Calculated properties

α-quartz O₂Si (space group P3₂21), C_Si-S_O complex, charge -1, spin 1/2, about C1 symmetry, nucleus: S with 1 Si at 1.97 Å, part of the defect, 3.05 Å from the atom with the most spin | r²SCAN on HSE06 geometries (remark: a lower, rearranged state exists) | quadrupole coupling eQVzz/h of ³³S -16.4 MHz | net spin on the atom (in its Voronoi cell) 0.005 electrons